DFT results

We ran hybrid DFT (HSE06) on Ge substituting for Ga in Sc4RuCu2Ga (R-3m) (1 in 4) and found that its DOS within ~0.4 eV of E_F is 0.468 states/eV per atom.

We ran r2SCAN+SOC on sulfur-site bromine (BrS) in tetragonal Cu2YSb2S2O4 (I4/mmm, no. 139) (1 out of 8) and found that its DOS within ~0.4 eV of E_F is 0.236 states/eV per atom.

We ran HSE12s on tetragonal Ir2TaTi5 (P-4m2, no. 115) and found that its DOS within ~0.4 eV of E_F is 0.826 states/eV per atom.

When tetragonal Zn4Pd4Ba3 (I-42m, no. 121) is calculated with DFT (r2SCAN), the DOS within ~0.4 eV of E_F is 0.528 states/eV per atom.

When a neutral zirconium antisite on the hafnium site (ZrHf) in orthorhombic TiZrHf2Si8 (C222, no. 21) (24 atoms per supercell) is calculated with DFT (r2SCAN), the DOS within ~0.4 eV of E_F is 0.321 states/eV per atom.

When monoclinic Al3Au2Ba (C2/m, no. 12) is calculated with DFT (r2SCAN), the DOS within ~0.4 eV of E_F is 0.388 states/eV per atom.

When tetragonal Sn2InSe4 (I-42d, no. 122) is calculated with DFT-PBEsol, the DOS within ~0.4 eV of E_F is 0.264 states/eV per atom.

We ran HISS on trigonal NbTa7N4 (P3m1, no. 156) and found that its DOS within ~0.4 eV of E_F is 0.333 states/eV per atom.

We ran DFT (r2SCAN) on selenium-site iodine (ISe) (next to 1 Ca and 3 Mo) in rhombohedral Mo6CaSe8 (R-3, no. 148) (1 out of 16) and found that its DOS within ~0.4 eV of E_F is 0.360 states/eV per atom.

We ran DFT-PBEsol on Hg substituting for Cu in LaCu2O4 (I41/a) (1 in 8) and found that its DOS within ~0.4 eV of E_F is 0.349 states/eV per atom, its spin polarization near E_F is 9.87 %, its total magnetization of the cell is 2.726 μB and its maximum site-projected spin moment is 0.369 μB.

We ran DFT-PBEsol on cubic Ag4MgCa (F-43m, no. 216) and found that its DOS within ~0.4 eV of E_F is 0.481 states/eV per atom.

We ran r2SCAN+rVV10 on rhombohedral Ni2PdCa (R-3m, no. 166) and found that its DOS within ~0.4 eV of E_F is 0.705 states/eV per atom, its spin polarization near E_F is -51.40 % and its maximum site-projected spin moment is 0.560 μB.